Computed values

| formula | space group | case | functional | maximum local magnetic moment (PBEsol+U+V) [μ_B] |
|---|---|---|---|---|
| Ba2 O13 Ti6 | C2/m | element: Ti | PBEsol+U+V (U and V by linear response) | 0.60 |
| Li1 O10 V4 | P-1 | element: V | PBEsol+U+V (U and V by linear response) | 0.68 |
| Ir1 Na1 O6 Sr2 | P2₁/c | element: Ir | PBEsol+U+V (U and V by linear response) | 0.71 |
| Ba2 Nb1 O6 V1 | I4/mmm | element: V | PBEsol+U+V (U and V by linear response) | 1.52 |
| Fe2TiO5 | Cmcm | element: Fe | PBEsol+U+V (U and V by linear response) | 3.84 |
| Co1 La6 O12 | R-3 | element: Co | PBEsol+U+V (U and V by linear response) | 2.39 |
| CaNiVO(PO4)2 | Pnma | element: V | PBEsol+U+V (U and V by linear response) | 1.72 |
| Magnéli phase V₅O₉ | - | element: V | PBEsol+U+V (U and V by linear response) | 1.51 |